- ordered Cs2.5K0.5Bi in P-6m2, hexagonal: r2SCAN+rVV10 shifted to the HSE06 gap calculated absorption onset energy minus bandgap 0.44 eV, direct absorption edge (α = 10 μm⁻¹) 1.28 eV, α at 589 nm (direct transitions only) 30 per μm, limiting efficiency of a 0.5-micrometre-thick solar cell based on the direct absorption spectrum 3.0 %
- Pb3P4O13 in P-1, triclinic: DFT-r2SCAN elastic constant C24 12.2 GPa, elastic constant C25 -0.2 GPa, elastic constant C26 -8.2 GPa, elastic constant C34 -4.4 GPa, elastic constant C35 -1.3 GPa, elastic constant C36 8.8 GPa